First-principles data

Crystal & Space group & Case & Method & Remark & Bader charge of Bi [e] & Shortest Bi-Mo distance [Å] & Height of Bi above the outermost host atom [Å] \\
\hline
Mo & #229 & cleavage through a sheet of Bi on Mo sites in the (100) plane, 2.52 Bi per nm² or 1 per 4 primitive cells of the plane, neutral cell, cut between atomic planes 1.58 Å apart, with Bi on the relaxed surface after cleaving & r2SCAN meta-GGA & r2SCAN probably overstates the clean faces' magnetism & -0.30 & 3.037 & 0.67 \\